Calculated properties

According to detailed balance with unit sticking on r2SCAN+rVV10//rev-vdW-DF2, the IrO3/Ir(100) adsorption system (remark: the same calculation in rev-vdW-DF2 missed its lab check on binding energies; some starts fell apart, so it may be short-lived) has a log10 of the desorption rate constant in s⁻¹ (200 °C) of -27.5, a log10 of the desorption rate constant in s⁻¹ (300 °C) of -19.5 and a log10 of the desorption rate constant in s⁻¹ (400 °C) of -13.9.

At the detailed balance with unit sticking on r2SCAN+rVV10//rev-vdW-DF2 level, Rh(C2H4)2(acac) adsorbed on the Rh(100) surface (acac: acetylacetonate) (remark: the same calculation in rev-vdW-DF2 missed its lab check on binding energies) shows a log10 of the desorption rate constant in s⁻¹ (200 °C) of -20.3, a log10 of the desorption rate constant in s⁻¹ (300 °C) of -13.3 and a log10 of the desorption rate constant in s⁻¹ (400 °C) of -8.4.

According to detailed balance with unit sticking on rev-vdW-DF2, Al(N(CH3)2)2(Me-amd) adsorbed on Al-terminated Ni2Al3(10-11) (Me-amd: N,N'-dimethylacetamidinate) (remark: this method missed its lab check on binding energies) has a log10 of the desorption rate constant in s⁻¹ (200 °C) of -10.4, a log10 of the desorption rate constant in s⁻¹ (300 °C) of -4.6 and a log10 of the desorption rate constant in s⁻¹ (400 °C) of -0.5.

According to detailed balance with unit sticking on r2SCAN+rVV10//rev-vdW-DF2, Al(Me-amd)(CH3)2 adsorbed on Al/Cu-terminated θ-CuAl2(101) (Me-amd: N,N'-dimethylacetamidinate) (remark: the same calculation in rev-vdW-DF2 missed its lab check on binding energies) has a log10 of the desorption rate constant in s⁻¹ (200 °C) of 3.2, a log10 of the desorption rate constant in s⁻¹ (300 °C) of 6.0 and a log10 of the desorption rate constant in s⁻¹ (400 °C) of 7.9.

At the detailed balance with unit sticking on r2SCAN+rVV10//rev-vdW-DF2 level, SiBrI3 on a tetragonal MoSi2(110) surface terminated by both Mo and Si atoms (remark: the same calculation in rev-vdW-DF2 missed its lab check on binding energies) shows a log10 of the desorption rate constant in s⁻¹ (200 °C) of -14.2, a log10 of the desorption rate constant in s⁻¹ (300 °C) of -8.7 and a log10 of the desorption rate constant in s⁻¹ (400 °C) of -4.9.